Simulation summary

- SrIrNiSb2 [P4/nmm], (100) surface, 11.4 Å film: HISS density of states within about 0.2 eV of the Fermi level 0.480 states/eV per atom
- trigonal NaBa2Ta3O9 [P-3m1]: rev-vdW-DF2 density of states within about 0.4 eV of the Fermi level 0.196 states/eV per atom
- NbFeIr2 [P4/mmm], neutral Fe-on-Nb antisite, 32-atom cell: r2SCAN mean outward shift of the defect site's first shell of neighbours -0.023 Å, largest shift of a host atom 0.040 Å
- tetragonal ReOCl4 [I4], neutral vacant Cl site (VCl), 30-atom cell, from the pure elements: HSE06 (remark: doubtful: it includes the strain energy of another functional's geometry) formation energy 1.4 eV